DFT results

With r2SCAN+rVV10, we obtain for the reaction Hf(NMe2)4 → C8H23HfN4* + H* (by C-H scission; Hf(NMe2)4 = tetrakis(dimethylamido)hafnium) at a full inhibitor layer of HCOOH (bound by HCOOH → CHO2* + ½ H2; 6.7 per nm²), less one molecule per cell, on clean Cu(111) (cell footprint 1.48 nm²) (remark: an unconfirmed saddle; the inhibitors move aside, over an unknown barrier) a Bader partial charge on the reacting Cu atom in the transition-state structure of 0.06 e, a Bader partial charge on the reacting C atom in the transition-state structure of 0.48 e and a Bader partial charge on the reacting H atom in the transition-state structure of -0.13 e.